monoclinic Ba2GeP2 (P21/c, monoclinic), free holes
functional: HSE06 + SOC
thermoelectric power (TEP) at 600 K with doping of 1e+18 per cubic centimetre: 656 uV/K
thermoelectric power (TEP) at 600 K with doping of 1e+19 per cubic centimetre: 459 uV/K
thermoelectric power (TEP) at 600 K with doping of 1e+20 per cubic centimetre: 268 uV/K
thermoelectric power (TEP) at 600 K with doping of 1e+21 per cubic centimetre: 102 uV/K

monoclinic (O2)SnF5 (C2, monoclinic)
functional: r2SCAN+rVV10 and HSE06
elastic stiffness C11: 34.0 GPa
elastic stiffness C12: 5.4 GPa
elastic stiffness C13: 17.0 GPa
elastic stiffness C22: 174 GPa
elastic stiffness C23: 6.5 GPa
elastic stiffness C33: 40.5 GPa